Computed values

compound; system; theory; remark; result
pristine TiN(100); "reaction [C2H5S]* + Mo(CO)6 → [C2H5S]Mo(CO)5* + CO at a full inhibitor layer of ethanethiol (bound by EtSH → C2H5S* + ½ H2; 5.0 per nm²), 1.78 nm² cell, gas at 10 Pa"; transition-state theory on rev-vdW-DF2//r²SCAN+rVV10; "not checked against measurements; an unconfirmed saddle; its electronic state is in doubt; other bonds change too; with estimated vibrations"; "log10(net TOF / s⁻¹) at 150 °C, without competing reactions -18.5; log10(net TOF / s⁻¹) at 250 °C, without competing reactions -15.3; log10(net TOF / s⁻¹) at 350 °C, without competing reactions -13.2"
a-HfO2 (6.7 OH/nm²); "reaction O-H* + HfCp(NMe2)3 → O-Hf(C5H5)(NMe2)2* + HNMe2 (HfCp(NMe2)3 = (cyclopentadienyl)tris(dimethylamido)hafnium) at a full inhibitor layer of 1-hexyne (bound by BuCCH + OH* → C6H9* + H2O; 5.0 per nm²), less one molecule per cell,, 1.19 nm² cell, gas at 10 Pa"; transition-state theory on optB88-vdW//r²SCAN+rVV10; "not checked against measurements; from a constrained structure, not a true saddle; one patch of a glass that a learned potential made; the final products' energy is unknown; with estimated vibrations"; "log10(net TOF / s⁻¹) at 150 °C, without competing reactions -38.2; log10(net TOF / s⁻¹) at 250 °C, without competing reactions -32.3; log10(net TOF / s⁻¹) at 350 °C, without competing reactions -28.2"
dried amorphous SiO2 surface exposing strained Si sites (free OH density 1.4 nm⁻²); reaction O-H* + Mo(PhEt)2 → O-Mo(PhEt)(PhEt·H)* (Mo(PhEt)2 = bis(ethylbenzene)molybdenum), 1.45 nm² cell, gas at 10 Pa; transition-state theory on rev-vdW-DF2//r²SCAN+rVV10; "this method missed its lab check on sticking probabilities; a lower path may exist; one patch of a glass that a learned potential made; the product can fall back, so it assumes a further step that takes 1 s; the slab has a lower form; with estimated vibrations"; "log10(net TOF / s⁻¹) at 150 °C, without competing reactions -10.2; log10(net TOF / s⁻¹) at 250 °C, without competing reactions -10.7; log10(net TOF / s⁻¹) at 350 °C, without competing reactions -11.3; log10(net TOF / s⁻¹) at 450 °C, without competing reactions -11.7"
clean (110) surface of tungsten; "reaction [C3H5O]* + MoCl5 → Cl* + [C3H5O]MoCl4 at a full inhibitor layer of acetone (bound by acetone → C3H5O* + ½ H2; 4.7 per nm²), 1.48 nm² cell, gas at 10 Pa"; transition-state theory on optB88-vdW//r²SCAN+rVV10; "not checked against measurements; each molecule is taken to wait as the bound ion; from a constrained structure, not a true saddle; the adsorbed precursor is ionized, so this holds only at about one per cell; the top may be a constrained point on the way into the layer; with estimated vibrations"; "log10(net TOF / s⁻¹) at 250 °C, without competing reactions -2.0; log10(net TOF / s⁻¹) at 400 °C, without competing reactions 0.5; log10(net TOF / s⁻¹) at 550 °C, without competing reactions 0.3"
clean (111) surface of copper; "reaction Ru(chd)(CO)3 → Ru(CO)3* + chd* (Ru(chd)(CO)3 = tricarbonyl(1,3-cyclohexadiene)ruthenium) at a full inhibitor layer of pyridine (bound by pyridine → C5H4N* + ½ H2; 4.7 per nm²), 1.48 nm² cell, gas at 10 Pa"; transition-state theory on optB88-vdW//r²SCAN+rVV10; "not checked against measurements; a surface atom is drawn up, over an unknown barrier; from a constrained structure, not a true saddle; the final products' energy is unknown; with estimated vibrations"; "log10(net TOF / s⁻¹) at 150 °C, without competing reactions -33.0; log10(net TOF / s⁻¹) at 250 °C, without competing reactions -26.7; log10(net TOF / s⁻¹) at 350 °C, without competing reactions -22.4"